First-principles data

Within DFT-r2SCAN, an O atom (neighbours Ga at 1.81 Å (which has 4 O), Ga at 1.85 Å (4 O), Zn at 1.93 Å (4 O)) in amorphous Ga-Zn-O with Ga:Zn = 2:1 (non-defective cell, melt-quench realization 1) (remark: not checked against measurements; a learned potential made the glass) is found to have an initial-state O 1s core-level shift (CLS) from the mean O binding energy in the defect-free film of 0.12 eV.
Within DFT-r2SCAN, an O atom (bonded to 1 In and 3 Zn; 3.27 Å from the defect) at an O vacancy holding one H (charge +1; as H on metal; the missing O was bonded to 1 In and 2 Zn; nearest metals Zn at 1.9 Å, In at 2.1 Å, Zn at 2.4 Å, Zn at 3.0 Å and Zn at 3.0 Å) in amorphous In-Ga-Zn-O (In:Ga:Zn = 1:3:6) (remark: not checked against measurements; a learned potential made the glass; without the cell's charged background, about 0.2 eV higher per unit of positive charge; with the core hole its sign may differ) is found to have an initial-state O 1s core-level shift (CLS) from the mean O binding energy in the defect-free film of 0.33 eV and a change in the atom's initial-state O 1s binding energy on introducing the defect of 0.14 eV.
Within DFT-r2SCAN, an O atom (bonded to 2 In and 2 Zn; 3.97 Å from the defect) at interstitial H (charge +1; as a hydroxyl; nearest metals Zn at 2.3 Å, Zn at 2.4 Å, In at 2.4 Å, Zn at 2.4 Å and In at 2.8 Å) in amorphous In-Zn oxide (In:Zn = 1:2) (remark: not checked against measurements; a learned potential made the glass; without the cell's charged background, about 0.2 eV higher per unit of positive charge; with the core hole its sign may differ) is found to have an initial-state O 1s core-level shift (CLS) from the mean O binding energy in the defect-free film of -0.23 eV and a change in the atom's initial-state O 1s binding energy on introducing the defect of 0.06 eV.
Within DFT-r2SCAN, an O atom (bonded to 2 In and 2 Ga; 3.09 Å from the defect) at an O vacancy holding one H (charge -1; as H on metal; the missing O was bonded to 1 In and 3 Ga; nearest metals Ga at 1.5 Å, Ga at 2.1 Å, Ga at 2.1 Å, In at 2.3 Å and In at 3.5 Å) in amorphous In-Ga-O with In:Ga = 1:5 (remark: not checked against measurements; a learned potential made the glass; metals trap two of the electrons, and in HSE06 such forms are almost never as stable as charge +1; without the cell's charged background, about 0.2 eV higher per unit of positive charge; with the core hole its sign may differ) is found to have an initial-state O 1s core-level shift (CLS) from the mean O binding energy in the defect-free film of -0.33 eV and a change in the atom's initial-state O 1s binding energy on introducing the defect of 0.11 eV.
Within DFT-r2SCAN, an O atom (bonded to 4 In; 2.82 Å from the defect) at an O vacancy (charge 0; the missing O was bonded to 3 In; nearest metals In at 1.9 Å, In at 1.9 Å, In at 2.0 Å, Ga at 3.5 Å and In at 3.8 Å) in amorphous In-Ga-Zn-O (In:Ga:Zn = 3:1:1) (remark: not checked against measurements; a learned potential made the glass; with the core hole its sign may differ) is found to have an initial-state O 1s core-level shift (CLS) from the mean O binding energy in the defect-free film of 0.12 eV and a change in the atom's initial-state O 1s binding energy on introducing the defect of 0.14 eV.
An O atom (bonded to 2 Ga and 1 Zn; 3.10 Å from the defect) at an O vacancy holding one H (charge +1; as H on metal; the missing O was bonded to 2 Ga and 1 Zn; nearest metals Ga at 2.0 Å, Ga at 2.0 Å, Zn at 2.9 Å, Ga at 3.2 Å and Ga at 3.3 Å) in amorphous In-Ga-Zn-O (In:Ga:Zn = 1:3:2) was studied in DFT-r2SCAN (remark: not checked against measurements; a learned potential made the glass; without the cell's charged background, about 0.2 eV higher per unit of positive charge; with the core hole its sign may differ), where its initial-state O 1s core-level shift (CLS) from the mean O binding energy in the defect-free film equals 0.47 eV and its change in the atom's initial-state O 1s binding energy on introducing the defect equals 0.20 eV.
An O atom (neighbours Ga at 1.86 Å (which has 4 O), In at 2.19 Å (5 O), In at 2.33 Å (5 O), In at 2.36 Å (5 O)) in InGaZnO₄ (amorphous, low density, 5.24 g/cm³) (non-defective cell, melt-quench realization 5) was studied in DFT-r2SCAN (remark: not checked against measurements; a learned potential made the glass), where its initial-state O 1s core-level shift (CLS) from the mean O binding energy in the defect-free film equals 0.01 eV.
Within DFT-r2SCAN, an O atom (bonded to 3 In and 1 Zn; 3.24 Å from the defect) at interstitial H (charge -1; as a hydroxyl; nearest metals In at 2.6 Å, Zn at 2.7 Å, In at 2.7 Å, In at 2.7 Å and Zn at 2.8 Å) in amorphous In-Zn-O with In:Zn = 2:1 (remark: not checked against measurements; a learned potential made the glass; it may ionize in a larger cell; metals trap two of the electrons, and in HSE06 such forms are almost never as stable as charge +1; without the cell's charged background, about 0.2 eV higher per unit of positive charge; with the core hole its sign may differ) is found to have an initial-state O 1s core-level shift (CLS) from the mean O binding energy in the defect-free film of -0.19 eV and a change in the atom's initial-state O 1s binding energy on introducing the defect of -0.26 eV.